First-principles data

With hybrid DFT (HSE06), we obtain for ordered Mg₀.₅Hg₀.₅S (P4̄m2) a theoretical minimum direct band gap of 2.09 eV, a theoretical band gap with SOC of 2.08 eV, a density of 4.95 g cm⁻³ and an energy relative to the most stable decomposition products of 14 meV per atom. With r2SCAN+rVV10, we obtain for the (110) surface of Ba2SnSbO6 (P4/mmm) a surface energy of 0.98 J m-2. Calculations on MgMnO₃ ilmenite (temperature: 300) with Boltzmann equation in PET-OMat, on a structure that the potential relaxed and DFT didn't (remark: without scattering by spins) yield a κph,b (300 K, MLIP + BTE) of 19.65 W/m·K and a c-axis lattice thermal conductivity at 300 K from the Boltzmann transport equation with a machine-learned potential of 14.36 W/m·K. Calculations on Ni₉O₁₄ (P1̄) with Boltzmann equation in r2SCAN+U (remark: without scattering by spins) yield a maximum-to-minimum directional phonon thermal conductivity ratio at 300 K from r²SCAN+U of 2.8 and a smallest principal value of the r2SCAN+U lattice thermal conductivity tensor at 300 K of 8.35 W/m·K. With DFT (r2SCAN), we obtain for SiB2O5 (C2221) a total magnetic moment per atom of 0.00 Bohr magnetons per atom. With r2SCAN, from the Fermi surface, we obtain for CsTa₂RuTe₃ (P2₁/m) a ⟨ωp⟩ of 1.44 eV. Calculations on MoTeCl₃O₂F₃ (Cm) with hybrid DFT (HSE06) yield a theoretical minimum direct band gap of 4.42 eV and a theoretical band gap with SOC of 4.17 eV. Calculations on WO₃ (P2₁/c) with DFT (r2SCAN) yield a shear modulus of 48 GPa and a Young's modulus of elasticity of 108 GPa. With r2SCAN+rVV10, we obtain for Cu₃HfTe₃I (R3m) a density of 6.76 g cm⁻³, an energy relative to the most stable decomposition products of 68 meV per atom and an atomisation energy per atom of 3.92 eV per atom. With DFT (r2SCAN), we obtain for ScCo2Sn (Fm-3m) a shear modulus of 87 GPa and a Young's modulus of elasticity of 213 GPa. With DFT (r2SCAN), we obtain for V₂BeC₂ (P6₃/mmc) a volume of 8.4 A^3/atom. With hybrid DFT (HSE06), we obtain for scheelite-type HfGeO₄ a BTE-calculated κ_latt in the direction of easiest heat flow at 300 K (DFT-HSE06) of 13.75 W/m·K. Calculations on TmTh2Pt2AgSn3 (P3m1) (carriers: holes) with a model fitted to full electron-phonon transport (PBEsol, on bands fitted to HSE06's) yield a maximum p-type power factor of 36 μW/(cm K²). Calculations on CdSiP₂ (Pna2₁) with DFT (r2SCAN) yield a bulk modulus B of 82 GPa. Experiment gives CdSiP2 (chalcopyrite, I-42d) a bulk modulus of 97 GPa. Calculations on RuBe3AlB (R3m) (temperature: 300, grain: 20) with r2SCAN+rVV10 yield a LTC in the direction of easiest heat flow at 300 K from the phonon Boltzmann equation at the r2SCAN level of 32.72 W/m·K, a direction-averaged phonon thermal conductivity of the isotopically pure crystal at 300 K from the Boltzmann transport equation with r2SCAN of 32.39 W/m·K, a four-phonon scattering rate of heat-carrying phonons normalized to their total rate at 300 K (Boltzmann equation, r2SCAN functional) of 2.2 %, a phonon MFP at 50% of cumulative κL at 300 K from the Boltzmann transport equation with r2SCAN of 71.1 nm, a r2SCAN-BTE κl ∥ a at 300 K of 28.14 W/m·K and a lattice contribution to the thermal conductivity along b at 300 K (Boltzmann transport, r2SCAN meta-GGA) of 28.14 W/m·K. With DFT (r2SCAN), we obtain for Nb₇Bi (P4/nmm) an E_form of 0.00 eV per atom.